{"compound": "SiO2(101) (α-cristobalite, 4.9 single silanols/nm²)", "system": "band of the O-H stretch of weakly hydrogen-bonded OH bonded to Si (one mode per cell) at the reacting site before the step O-H* + SiH3(NiPr2) → O-SiH3* + HNiPr2, 1.6 nm² supercell", "method": "PBEsol", "remark": "not checked against measurements; rough, from few k-points", "IR intensity per cell summed over both in-plane directions [km/mol]": 540}
{"compound": "PtSi", "space_group": "Pnma", "system": "randomly placed interstitial O atoms, 3.0 per 100 lattice sites", "method": "LDA on PBEsol geometries", "remark": "the perfect host distorts too; many defects may have changed form on relaxing", "N(EF) [states/(eV atom)]": 0.23}
{"compound": "Si substituting for Al at the Σ5 (310)[001] symmetric tilt grain boundary in CsCl-type RuAl", "system": "1.18 solute atoms per nm²", "method": "LAK + Landauer transport", "remark": "the same calculation in r2SCAN missed its lab check on pure metals' clean boundaries; may not be converged", "additional specific resistance due to the solute [fΩ m²]": 0.070, "specific resistance (resistance × area) [fΩ m²]": 2.64, "mean electron reflection probability [%]": 77.4, "specific Landauer conductance (per unit area) [×10¹⁵ S/m²]": 0.2935}
{"compound": "W vacancy in freestanding monolayer 2H-WS2", "method": "rev-vdW-DF2", "remark": "such values missed their lab check", "transition level ε(1-/2-) measured from the VBM [eV]": 2.08, "transition level ε(1-/2-) measured down from the CBM [eV]": -0.22, "charge-state transition energy E(-1/-2) on the absolute vacuum scale [eV]": -3.85}
{"compound": "Si2N2O", "space_group": "Cmc21", "system": "Sb replacing Si (Sb(Si)), charge -1, atom: N with 2 Si at 1.68 to 1.70 Å and 1 Sb at 2.07 Å, 2.1 Å from the defect", "method": "HSE06 ΔSCF on r²SCAN geometries", "remark": "such values missed their lab check", "change in nitrogen 1s binding energy from its perfect-crystal value [eV]": -1.39}
{"compound": "reaction [Mn(H2O)6]²⁺ + C5H7O2⁻ ⇌ [Mn(C5H7O2)(H2O)4]⁺ + 2 H2O in aqueous solution", "system": "ligand, in any protonation state: acetylacetonate", "method": "r²SCAN-D4/SMD//B3LYP-D4 with 12 explicit outer waters", "remark": "the same calculation in ωB97M-V/SMD missed its lab check; the method's mean absolute error on like measurements is 1.9 log units", "common logarithm of the equilibrium binding constant at 25 °C": 8.2}
{"compound": "InGaZnO4 (amorphous, low density, 5.24 g/cm³)", "system": "10 O atoms (those within 4 Å of the defect) at an O vacancy (charge +2; the missing O was bonded to 1 In and 3 Zn; nearest metals In at 2.2 Å, Zn at 2.3 Å, Zn at 2.4 Å, Zn at 2.5 Å and Ga at 3.6 Å)", "method": "r²SCAN", "remark": "not checked against measurements; a learned potential made the glass; includes a lasting rearrangement of the glass; without the cell's charged background, about 0.2 eV higher per unit of positive charge", "average defect-induced change in the initial-state O 1s binding energy of the same atoms [eV]": 0.26}
{"compound": "Ge-H oxidation of GeF3-H by HO2⁻(aq)", "system": "explicit solvation by 3 extra waters, 1 molar etchant, oxidation in more than one elementary step", "method": "ωB97M-V/C-PCM//B3LYP-D4", "remark": "this method missed its lab check; the change with temperature is unreliable; probably too high, as this functional overestimates saddles with a long O-O bond; ωB97M-V's barriers for Ge and SiGe are far above those from measured etch rates", "base-10 logarithm of the per-bond Eyring rate in s⁻¹ at 80 °C and an etchant concentration of 1 mol L⁻¹": -4.3}
{"compound": "gaseous InMe(OiPr)", "system": "name: isopropoxo(methyl)indium", "method": "binary-encounter-Bethe (BEB) theory on Hartree-Fock orbitals with an ωB97M-V threshold", "remark": "not checked against measurements", "kiz (Maxwellian, Te = 2 eV) [m³/s]": 6.1e-16, "kiz (Maxwellian, Te = 3 eV) [m³/s]": 3.8e-15, "kiz (Maxwellian, Te = 5 eV) [m³/s]": 2.2e-14, "kiz (Maxwellian, Te = 10 eV) [m³/s]": 1.1e-13}
{"compound": "Ti5Si3 (titanium silicide)", "space_group": "P63/mcm", "system": "off-center substitutional O at the Si site", "method": "RPBE", "remark": "not checked against measurements", "formation energy relative to the most stable O site in the extreme Ti-rich limit, where a native defect has zero formation energy [eV]": 1.65, "formation energy relative to the most stable O site in the extreme Si-rich limit, where a native defect has zero formation energy [eV]": 4.03, "E_f − E_f,min for O sites at mid-range chemical potentials [eV]": 2.84}
{"compound": "a 5-atom Ir cluster on bare RuO2(110)", "system": "lowest form found, unreacted with the surface", "method": "r²SCAN+rVV10", "remark": "this method missed its lab check; the slab's magnetism may be an artefact", "energy per atom relative to the bulk metal [eV]": 1.79, "per-atom atomisation energy of the adsorbed cluster into gas-phase atoms, leaving the clean slab [eV]": 5.78}
{"compound": "intermetallic LaPdSn2", "space_group": "Cmcm", "system": "relaxed using the r2SCAN functional, a the shortest axis and b the longest", "method": "PBEsol", "⟨vF⟩ [×10⁵ m/s]": 6.05}